cubic GaAs, complex formed by an As monovacancy and Be at the Ga position, charge state +2
functional: r2SCAN
As Bader charge averaged over 3 atoms located 2.8 Å from the center of the defect: -1.02 e
Ga Bader charge averaged over 3 atoms located 3.8 Å from the center of the defect: 0.61 e
Ga Bader charge averaged over 6 atoms located 4.1 Å from the center of the defect: 0.68 e
As Bader charge averaged over 2 atoms located 4.3 Å from the center of the defect: -0.65 e
Ga Bader charge averaged over 3 atoms located 4.8 Å from the center of the defect: 0.67 e
As Bader charge averaged over 3 atoms located 5.4 Å from the center of the defect: -0.66 e